Simulation summary

At the MS0 level, BaLuAgS3 (Cmcm) shows a calculated band-gap energy of 2.0 eV.
According to HISS, the (100) surface of In2GaAlTe4 (I-42m) (12.4 Å film) has a calculated band-gap energy of 0.7 eV.